First-principles data

## orthorhombic TiBr₂I (Cmcm, #63)
DFT (LDA) results
remark: doubtful: it includes the strain energy of another functional's geometry
E_form: -1.70 eV atom⁻¹

## triclinic Ni₂Fe₄Pd (P1̄, #2)
r2SCAN+rVV10 results
calculated energy gap: 0.00 eV

## cubic CuPdYLa (F4̄3m, #216)
DFT-PBEsol results
ν (Hill average): 0.369
isotropic aggregate VP: 3.794 km s⁻¹
polycrystalline shear wave velocity: 1.730 km s⁻¹
elastic-constant Debye temperature TD: 207.0 K

## orthorhombic sodium iodate (Pnma, #62), neutral Na monovacancy, 40 atoms per supercell, pure elements as reference
MACE-MPA-0 (machine-learned potential) results
defect formation enthalpy ΔHf: 4.04 eV